Computed values

We ran r2SCAN on tetragonal NiCrCaP2 (I-4m2, tetragonal) and found that its electric field gradient (EFG) V_zz at calcium nuclei is -0.52 ×10²¹ V/m², its calcium electric field gradient (EFG) asymmetry parameter is 0.00, its unsigned quadrupole coupling constant (QCC) of Ca is 0.518 MHz, its frequency of the uppermost Ca NQR line is 0.111 MHz, its electric field gradient (EFG) V_zz at chromium nuclei is 0.75 ×10²¹ V/m² and its chromium electric field gradient (EFG) asymmetry parameter is 0.00.